First-principles data

At the ωB97X-D3(BJ) level, the gas-phase protolysis NiCl2 + (CH3)3CNH2 → Ni((CH3)3CNH)Cl + HCl shows a Ni–Cl bond distance (reacting bond, first reactant) of 2.07 Å, a Mayer bond order (MBO) of the reactive Ni–Cl bond in the first reactant of 1.15, a Hirshfeld partial charge on the Ni atom of the first reactant of 0.41 e, a length of the reacting H–N bond in the second reactant of 1.02 Å and a MBO(H–N) for the reacting bond in the second reactant of 0.99.